Calculated properties

crystal; symmetry; case; theory; remark; result
rutile (titanium(IV) oxide); -; F_O defect, 0 charge state, S = 1/2, symmetry close to Cs; PBEsol on HSE06 geometries; -; "total net spin on fluorine atoms 0.01 electrons; total net spin on oxygen atoms 0.02 electrons; total net spin on titanium atoms 0.97 electrons"
aqueous cleavage of the Si-O bond of Si(CH=CH2)(OH)2-OSiH3 (a cluster model of a low-k film or a silane's monolayer) by HF; -; with 3 extra explicit water molecules and 1 M etchant, via an associative route; r2SCAN-D4/SMD//B3LYP-D4; this method missed its lab check; "free energy of the pre-reaction complex with respect to the isolated reactants at 25 °C 10.9 kJ/mol; Gibbs free energy of the first transition state (Si-F bond formation and 2 H transfers) relative to the separated reactants at 25 °C 43.2 kJ/mol; Gibbs energy change from the separated reactants to the first intermediate (adduct) at 25 °C 40.6 kJ/mol; second-intermediate free energy referenced to the free reactants (adduct, 25 °C) 41.9 kJ/mol; ΔG of the product complex vs. separated reactants (25 °C) 6.6 kJ/mol"
the (334)[1-10] symmetric tilt grain boundary in β-Sn; -; -; PBEsol; "not checked against measurements; a lower structure may exist; the work of separation may be too high; the boundary is a wide layer"; separation energy 0.85 J/m^2
dissociative attachment of a free electron to GeCl2Br2 (gas phase, products GeClBr2⁻ and Cl); -; -; ωB97M-V//ωB97X-D3(BJ); not checked against measurements; minimum energy thermochemically required for the reaction at 0 K -0.19 eV
reaction Ru(cymene)(chd)(g) + 2 CH3CH(CH3)OH(g) → Ru(s) + C6H6(g) + 2 CH3C(CH3)O(g) + 5 C2H4(g); -; chd: 1,3-cyclohexadiene, cymene: p-cymene; RPBE//rev-vdW-DF2; this method missed its lab check, putting depositions too far uphill; "reaction energy (electronic) 1.96 eV; reaction Gibbs energy at 200 °C with all gaseous species at partial pressures of 1 bar -2.70 eV; reaction Gibbs energy at 300 °C with all gaseous species at partial pressures of 1 bar -3.57 eV; reaction Gibbs energy at 400 °C with all gaseous species at partial pressures of 1 bar -4.43 eV"
oxygen vacancy near the a-Al2O3/a-InGaZn4O7 interface; -; 4-coordinated site (all Zn) in amorphous InGaZn4O7, 2.2 Å away from interface 1; HISS; "one site in one model; the glass itself may hold the carrier; a lower structure may be missing; the same calculation in HSE06 missed its lab check"; thermodynamic transition level ε(+2/0) relative to the valence band maximum of amorphous InGaZn4O7 2.55 eV
pristine Mo(110) slab; -; band of the wag of NH2 bonded to two Mo (one mode per cell) at the reacting site after the step NH3 → NH2* + H* (NH3 dissociates at a bond to H), cell area 1.1 nm²; r2SCAN+rVV10; "such values missed their lab check in r2SCAN+rVV10; the product may have lower forms"; "harmonic wavenumber 704 1/cm; harmonic vibrational frequency upon H-to-D isotopic substitution 542 1/cm"
Rh2Si; Pnma; Vac_Rh defect, Rh 4c site with nearest-neighbor Si at 2.47 Å; r2SCAN; -; "point-defect relaxation volume from a 192-site supercell calculation -3.4 Å^3; shortest vacancy–Si distance 2.47 Å"
gaseous TeS; -; name: tellurium monosulfide; binary-encounter-Bethe (BEB) theory on Hartree-Fock orbitals with an ωB97M-V threshold; not checked against measurements; "total EI cross section (10 eV) 0.396 Å²; total EI cross section (12 eV) 1.37 Å²; total EI cross section (15 eV) 3.14 Å²; total EI cross section (20 eV) 5.41 Å²; total EI cross section (30 eV) 7.87 Å²; total EI cross section (50 eV) 9.15 Å²"
bare W(110) versus amorphous Si3N4 with 4.3 NH2 and 4.3 NH per nm²; -; "initial uptake of HfCl4 after the inhibitor thiophene (100 Pa; a layer with a one-molecule gap in each cell wherever it stays), precursor pressure of 10 Pa"; transition-state theory on optB88-vdW//r2SCAN+rVV10 (no better than guessing on published processes); "r2SCAN+rVV10 missed its lab check on sticking probabilities; first steps on ideal surfaces, not a film's selectivity; one patch of a glass that a learned potential made; the limits are for a further step that takes 1 s or no time; the slab has a lower form; this approach missed its lab check on selectivity; uptake on Si3N4 may be too high; uptake on W(110) may be too high"; "lower limit of log_10[R_uptake(W(110))/R_uptake(Si3N4)] at 350 °C -3.6; upper limit of log10 of the uptake rate on W(110) over that on Si3N4 at 350 °C 0.0"
gaseous TaCl3(OMe); -; name: trichloro(methoxo)tantalum; r2SCAN-D4//ωB97X-D3(BJ); not checked against measurements; "vertical ionization potential 7.12 eV; IP_ad 6.31 eV; vertical first electron affinity 0.69 eV; adiabatic electron affinity 1.43 eV; anion vertical electron detachment energy (VEDE) 2.17 eV"
gas-phase reaction Ru(C2H5)Cp(CO)2 + HOSiH2OSiH2OH → Ru(OSiH2OSiH2OH)Cp(CO)2 + C2H6; -; "second reactant: a molecular model of a pair of neighbouring silanols; surface modeled: silica"; PBE0-D3(BJ)//ωB97X-D3(BJ); "not checked against measurements; a proton relay through the neighboring OH wasn't searched, and can be far lower; a lower saddle may exist"; enthalpy of the singlet transition state for step 1 of 2 relative to the separated reactants at 298 K 111.0 kJ/mol
one V atom on free-standing monolayer 1H-MoS2 with O in place of both S atoms of one column; -; at the transition state for passing through; r2SCAN+rVV10; -; "distance from the sheet's mid-plane 0.08 Å; net Bader charge of V 1.23 e; Hirshfeld magnetic moment of V 0.31 μB; M_tot 1 μB; minimum V–O separation 1.93 Å; minimum V–Mo separation 2.03 Å"
the gas-phase dissociative ionization e⁻ + TiMe2 → TiMe⁺ + CH3 + 2 e⁻; -; -; ωB97M-V//ωB97X-D3(BJ); not checked against measurements; minimum energy thermochemically required for the reaction at 0 K 8.98 eV
In-Ga-Zn oxide (amorphous, 2:3:1 metal atomic ratio); -; "Ga atom (neighbours O at 1.84, 1.84, 1.86 and 1.87 Å; nearest metal Ga at 2.91 Å; 2.25 Å from the defect) at an O vacancy (charge +2; the missing O was bonded to 1 In and 2 Ga; nearest metals Ga at 2.2 Å, In at 2.3 Å, Ga at 2.4 Å, Ga at 3.4 Å and Zn at 3.5 Å)"; LAK ΔSCF on r2SCAN geometries; "not checked against measurements; a learned potential made the glass; without the cell's charged background, about 0.2 eV higher per unit of positive charge"; Ga 2p core-level binding energy shift relative to the Ga average in the defect-free film 0.29 eV
freestanding (010)-oriented Hf0.5Zr0.5O2 thin film 6 cation layers thick, cut from the ferroelectric orthorhombic Pca2_1 phase; -; [001] polar axis, Hf and Zr on alternating atomic planes, NH3 adsorbed on both surfaces at 1 per 27 Å² each; one-shot HSE06 on r2SCAN+rVV10 orbitals and geometries; "not checked against measurements; sensitive to the arrangement of H"; ionisation potential shift relative to the clean slab (measured from the bulk valence band maximum, averaged over the two faces) -2.07 eV
reaction Nb(Cp)* + H* → Nb* + CpH* on Si-terminated NbSi2(10-12); -; -; harmonic transition-state theory on optB88-vdW//rev-vdW-DF2; "the same calculation in rev-vdW-DF2 missed its lab check on barriers; the surface itself rearranges; the saddle has no imaginary mode on a rigid slab; the saddle is only one stage's, and another may be higher; the barrier may be too low, as DFT didn't follow the whole path; DFT didn't follow the whole path"; log₁₀(k_−1/s⁻¹), reverse step, per site with θ = 1 for each reacting adsorbate, T = 300 °C -0.3
polar orthorhombic (Pca2_1) Hf0.5Zr0.5O2, Y on 12.5% of cation sites, Ce on 6.25% of cation sites, compensating O vacancies on 3.12% of O sites; -; zero pressure, one Hf13Zr13Y4Ce2O62 SQS; r2SCAN+rVV10; "the polar phase is strongly distorted; a more distorted form of the stress-free polar phase is lower"; "unit-cell parameter a 5.239 Å; cell length b 5.126 Å; lattice parameter c 5.140 Å"
free-standing graphene with a single C vacancy; -; in a periodic sheet of 71 atoms; HSE06-D3(BJ) on r2SCAN+rVV10 geometries; -; net spin magnetisation 2 μB
gaseous GeCl2(OH)⁻; -; singlet, anion of: dichloro(hydroxo)germanium; ωB97X-D3(BJ); -; "zero point energy (ZPE) 0.418 eV; lowest normal-mode frequency (harmonic) 130 1/cm; highest harmonic vibrational frequency 3871 1/cm"
clean a-InGaZnO4 slab; -; "Si atom (in SiH3; bonded to 3 H, and to O of the surface; one of 2 alike) of reacted Si2H6 (split into H3OSi (with O from the slab, with no bond to the surface) and SiH3 (on O)), surface coverage 0.86 nm⁻²"; HSE06 ΔSCF on r2SCAN+rVV10 geometries; "its lab check passed, but had no case like this; one small patch, and a learned potential made the glass; other products may be lower"; BE(Si 2p3/2) relative to E_vac of the surface prior to adsorption (single-line experimental calibration) 107.10 eV
gaseous InFI2⁻; -; doublet, anion of: fluorodiiodoindium; ωB97X-D3(BJ); -; "In partial atomic charge (Hirshfeld) 0.21 e; F partial atomic charge (Hirshfeld) -0.44 e; Hirshfeld charge on each I atom -0.38 e; In Hirshfeld spin population 0.63; F Hirshfeld spin population 0.06; spin population (Hirshfeld) of each iodine atom 0.15"
C2H2 adsorbed on Al-terminated theta-CuAl2(001); -; -; detailed balance with unit sticking on RPBE//rev-vdW-DF2; the same calculation in rev-vdW-DF2 missed its lab check on binding energies; "log₁₀ of the desorption rate coefficient in s⁻¹ at 200 °C -1.2; log₁₀ of the desorption rate coefficient in s⁻¹ at 300 °C 1.9; log₁₀ of the desorption rate coefficient in s⁻¹ at 400 °C 4.1"
monoclinic (P21/c) HfO2 with Si on 6.25% of the cation sites; -; clamped to the polar phase's (111) plane at 0% biaxial strain, in its own lowest orientation, one quasi-random Hf30Si2O64 cell; PBEsol; "not checked against measurements; the monoclinic phase is strongly distorted"; "minimum pseudocubic lattice parameter 5.017 Å; intermediate-length cell edge in the pseudocubic setting 5.152 Å; long-axis lattice parameter of the pseudocubic cell 5.387 Å"
carborundum; P63mc; 4H, uniaxial compressive stress along [10-10]; r2SCAN; -; "Si-C bond length (most elongated or least shortened bond) under a compressive strain of 18% 1.874 Å; Si-C bond length (most elongated or least shortened bond) under a compressive strain of 19% 1.881 Å; Si-C bond length (most elongated or least shortened bond) under a compressive strain of 20% 1.889 Å"
cassiterite (tin(IV) oxide); -; Y_Sn defect, q = -1, defect density 1×10²⁰ cm⁻³, without phonon-carrier scattering, orientational average; PBEsol (partly with r2SCAN force constants) + T-matrix and Boltzmann transport; the same calculation in r2SCAN missed its lab check on dopants that give free carriers; LTC at 300 K with the defect modelled solely by its mass difference ΔM 37.3 W/(m·K)
hydroxylated m-HfO2(-111) slab with 2.3 singly coordinated and 2.3 bridge-bonded OH groups per nm² of surface; -; "Cl atom (bonded to Si, and to Hf of the surface; Cl-Si 2.32 Å, Cl-surface Hf 2.68 Å) of intact adsorbed Si(nPr)Cl3, surface coverage 0.76 nm⁻²"; r2SCAN ΔSCF on r2SCAN+rVV10 geometries; "not checked against measurements; at best metastable, as a reacted form is lower"; "core-level Cl 2p3/2 binding-energy shift (relative to Cl bonded to Si in gaseous Si(nPr)Cl3) -2.24 eV; initial-state part of the Cl 2p3/2 shift (relative to Cl bonded to Si in gaseous Si(nPr)Cl3) -0.76 eV; final-state (screening) part of the Cl 2p3/2 shift (relative to Cl bonded to Si in gaseous Si(nPr)Cl3) -1.48 eV"
Co(CO)3(NO) on a clean germanium (100) surface, p(2×2) reconstruction with asymmetric (buckled) dimers; -; molecular adsorption, coverage 0.78 nm⁻²; HSE06-D3//r2SCAN+rVV10; the same calculation in r2SCAN+rVV10 missed its lab check; Ead (negative values indicate attraction to the surface) -1.24 eV
amorphous Ga-Zn-O with Ga:Zn = 1:1; -; "Ga atom (bonded to 4 O; 3.31 Å from the defect) at an O vacancy (charge +2; the missing O was bonded to 1 Ga and 3 Zn; nearest metals Zn at 2.0 Å, Zn at 2.3 Å, Zn at 2.5 Å, Ga at 3.2 Å and Ga at 3.2 Å)"; r2SCAN; "not checked against measurements; a learned potential made the glass; includes a lasting rearrangement of the glass; without the cell's charged background, about 0.2 eV higher per unit of positive charge; with the core hole its sign may differ"; "initial-state Ga 1s core-level binding energy shift relative to the Ga average in the defect-free film -0.08 eV; initial-state ΔBE(Ga 1s) vs. the same atom without the defect 0.23 eV"
Al3Li; Pm-3m; Al excess of 0.2 at.%; PBEsol + dilute-defect thermodynamics; the same calculation in r2SCAN missed its lab check on diffusion in compounds; "effective activation energy for Al vacancy-mediated diffusion at 300 °C (formation + migration) 1.63 eV; Arrhenius activation energy of Al antisite-vacancy pair diffusion at 300 °C, including defect formation and migration 1.94 eV; Arrhenius activation energy of Li antisite-vacancy pair diffusion at 300 °C, including defect formation and migration 1.92 eV; effective Ea of diffusion by the divacancy mechanism at 300 °C, sum of formation and migration energies 2.06 eV; effective activation energy for diffusion via the Al interstitial at 300 °C (formation + migration) 2.55 eV; effective activation energy for diffusion via the Li interstitial at 300 °C (formation + migration) 2.24 eV"
neutral He atom interacting with a neutral Rh atom in vacuum; -; in the lowest electronic state located; scalar-relativistic r2SCAN; -; "E(HOMO) at a distance of 0.07 Å -4.61 eV; E(HOMO) at a distance of 0.1 Å -4.65 eV; E(HOMO) at a distance of 0.125 Å -4.71 eV; E(HOMO) at a distance of 0.15 Å -4.76 eV; E(HOMO) at a distance of 0.2 Å -4.81 eV; E(HOMO) at a distance of 0.25 Å -4.85 eV"
gaseous HONO; -; name: nitrous acid; ωB97X-D3(BJ); -; "harmonic frequency 1 of 6 (lowest to highest) 689 1/cm; harmonic frequency 2 of 6 (lowest to highest) 708 1/cm; harmonic frequency 3 of 6 (lowest to highest) 966 1/cm; harmonic frequency 4 of 6 (lowest to highest) 1370 1/cm; harmonic frequency 5 of 6 (lowest to highest) 1761 1/cm; harmonic frequency 6 of 6 (lowest to highest) 3640 1/cm"